First-principles data

compound  symmetry  system  theory  remark  result
Bi2P2Te4IBr3  Cm  -  rVV10  -  electron effective mass m* 0.31 m_e
Sb2Se2Te  R3m  -0.5% [0001] uniaxial strain  r²SCAN0  doubtful: the step to a band edge, which was taken from another method's bands, may not hold here  calculated band gap 0.8 eV
B7PSb6  I-4m2  -  r²SCAN  -  volume per atom 17 Å³ per atom
Al2GaSb3  P3m1  at p = 6 GPa  GW (G0W0@PBE)  -  calculated band gap 1.3 eV
Hg3Zn3Se2S4  Cm  -  HISS  -  calculated band gap 1.8 eV
HfSnSi2O8  I-4m2  -  LDA  -  volume per atom 10 Å³ per atom
GaSr2Ge  Amm2  -  GGA-PBEsol  -  D(E) averaged from about 0.2 eV below to about 0.2 eV above EF 0.421 states/eV per atom; mean Fermi velocity ⟨vF⟩ 3.234 10⁵ m/s; Hill-averaged shear modulus GH 27.20 GPa; aggregate Young's modulus Y (VRH) 65.77 GPa; direction-averaged ωp 2.094 eV; bulk resistivity × MFP, directional mean 41.13 10⁻¹⁶ Ω m²
TiGeO4  I4_1/a  -  HSE  -  calculated Eg (direct) 4.423 eV